At the PBEsol on r2SCAN geometries level, interstitial vanadium diffusion in Ti5Si3 (space group No. 193) shows a magnetic moment of V (at the transition state) of 0 μB.